Simulation summary

trigonal InAl3N3As in P3m1, trigonal
functional: PET-OMAD-S (machine-learned potential)
lowest optical phonon at the zone centre (negative if imaginary): 73.30 cm⁻¹